First-principles data

| Compound | System | Method | Remark | Segregation energy at the preferred site with respect to the substitutional position in bulk Mo (negative = exothermic) [eV] |
|---|---|---|---|---|
| Mn at the Σ11 (332) symmetric tilt grain boundary about [1-10] in bcc Mo | 0.93 nm² per solute atom | PBEsol | the same calculation in r2SCAN missed its lab check | -0.88 |